DFT results

According to r2SCAN+rVV10, La2SeS2 (space group Cmc21) has a C44 of 32.5 GPa, a C55 of 29.0 GPa and a C66 of 31.1 GPa.
According to r2SCAN, titanium niobium oxide (space group P1) has a C24 of 1.8 GPa, a C25 of -0.1 GPa, a C26 of -0.5 GPa, a C34 of 9.7 GPa, a C35 of -0.1 GPa and a C36 of 0.1 GPa.